Computed values

| compound | space group | case | method | remark | result | expt. |
|---|---|---|---|---|---|---|
| ordered ZnGe0.5Si0.5N2 | I-42m, tetragonal | -1% uniaxial deformation along [001] | PBEsol | - | lowest optical-branch frequency at the BZ center (negative for an imaginary mode) 182.0 cm^-1 | - |
| Mg4Pt2GaSi | P-6m2 | - | PET-OMAD-S (machine-learned potential) | - | polycrystalline shear modulus in the Voigt-Reuss-Hill approximation 52.64 GPa; Young's modulus (Voigt–Reuss–Hill average) 133.2 GPa; single-crystal elastic constant C11 191.4 GPa; single-crystal elastic constant C12 90.77 GPa; single-crystal elastic constant C13 38.61 GPa; single-crystal elastic constant C33 151.5 GPa | - |
| GaHBr | C2/m, monoclinic | - | WC | - | formation energy from the elements -0.41 eV per atom | - |
| Y6AlGaCN | F-43m, cubic | - | HSE06 | - | polycrystalline longitudinal sound velocity 6.177 km/s; S-wave velocity of the polycrystalline material 3.863 km/s; Debye temperature from elastic wave velocities 450.8 K | - |
| La4Pt2Zn3Ag3 | Fmm2 | - | PBEsol | - | cell volume per atom 22.5 A^3/atom | - |
| Pb6SnSe7 | I4/mmm, tetragonal | - | HSE06 | - | theoretical smallest valence-to-conduction band gap at the same k-point 0.468 eV; mh* (harmonic average over directions) 0.149 mₑ | - |
| TiTaZn4 | P4/mmm | - | MACE-MPA-0 (machine-learned potential) | - | bulk elastic modulus 126 GPa | - |
| Sn3Ge8Si | P3m1, trigonal | +2.25% shear deformation between [11-20] and [0001] | HSE06 | - | theoretical bandgap energy 0.00 eV | - |
| GaAl2PAs2 | I-4m2, tetragonal | - | GFN1-xTB (tight binding) | - | cell volume per atom 22.2 A^3/atom | - |
| antiperovskite Mn4N | Pm-3m | at 3 GPa | HSE03 | - | net magnetic moment μ 3.06 μB per atom | Mn4N (Pm-3m) at ambient pressure: saturation moment per atom 0.24 μB |
| TiSe | P63/mmc | - | AM05+SOC | - | theoretical bandgap energy 0.00 eV | - |
| Zn4SeTe3 | I-42m | - | HSE06 | - | electron effective mass 0.12 mₑ | - |
| ordered TlI0.5Cl0.5 | Amm2, orthorhombic | biaxially strained by +1% in the (001) plane, cell otherwise fixed | rVV10 | - | E(ε) − E(0) 1.098 meV/atom; mean biaxial stress (tension positive) 0.482 GPa | - |
| Ba2CaZn3O3S3 | R3, rhombohedral | - | HSE06 | - | cell volume per atom 20.0 A^3/atom | - |
| HfSnPt2Se8 | P2/m | - | rVV10 | - | formation energy from the elements -0.53 eV per atom | - |
| CaNi2SiAs | I4mm, tetragonal | - | TM | - | cell volume per atom 15.3 A^3/atom | - |
| Ra2TlTaO6 | Fm-3m, cubic | - | AM05 | - | electron effective mass 0.34 mₑ | - |
| PoAl2S4 | I4/m, tetragonal | - | PBEsol | - | theoretical bandgap energy 1.56 eV | - |
| HfPt4Se9Te | P3m1, trigonal | +1.6% (0001) biaxial strain | rVV10 | - | theoretical bandgap energy 0.00 eV | - |
| MgTlF3 | Pm-3m, cubic | at a pressure of 8 GPa | r²SCAN | - | theoretical smallest valence-to-conduction band gap at the same k-point 4.617 eV | - |
| Ti5W4 | P-3m1, trigonal | - | PBEsol | - | electron-phonon resistivity at 300 K 71.1 micro-ohm cm | - |
| Nb6AlGa | Pm-3 | - | HSE03 | - | theoretical bandgap energy 0.00 eV | - |
| In2AsP | Cm | - | AM05 | doubtful: it includes the strain energy of another functional's geometry | energy relative to the composition-weighted average of InP and InAs in their P63mc forms 6.254 meV/atom | - |
| RhCu2Al4 | Cmmm, orthorhombic | - | sX-LDA | - | density of electronic states g(E) within roughly 0.2 eV on either side of the Fermi level 0.212 states/eV per atom | - |
| Ca2Ni4B4ON | Cmmm, orthorhombic | - | HSE06 | - | formation energy from the elements -0.76 eV per atom | - |
| ordered FrMnBr0.5Cl2.5 | Amm2, orthorhombic | +1.6% uniaxial deformation along [100] | r²SCAN | not the ground state; without LO-TO splitting | top zone-centre optical mode 265 cm^-1 | - |
| ordered Sc0.5Al0.5N | Pmmn, orthorhombic | - | r²SCAN | - | theoretical bandgap energy 1.26 eV | - |
| TaNb2RuN4 | Pmm2, orthorhombic | - | r2SCAN+SOC | - | formation energy from the elements -0.84 eV per atom | - |
| Zr3InN | Pm-3m, cubic | - | HISS | without LO-TO splitting | top zone-centre optical mode 489 cm^-1 | - |
| In2BN2As | P3m1 | - | PBEsol | - | density of electronic states g(E) within roughly 0.4 eV on either side of the Fermi level 0.140 states/eV per atom | - |
| MgAs2O6 | C2/m, monoclinic | in the MgV2O6 lattice | r²SCAN | - | lowest optical-branch frequency at the BZ center (negative for an imaginary mode) 102.8 cm^-1; average ε∞ 3.316; direction-averaged n(0) 1.821 | - |
| In2AlSb3 | I-4m2, tetragonal | - | PBEsol | - | single-crystal elastic constant C33 65.84 GPa; single-crystal elastic constant C44 29.88 GPa; Poisson's ratio (Voigt–Reuss–Hill average) 0.285; empirically estimated Vickers hardness 3.482 GPa; polycrystalline longitudinal sound velocity 3.820 km/s; S-wave velocity of the polycrystalline material 2.095 km/s | - |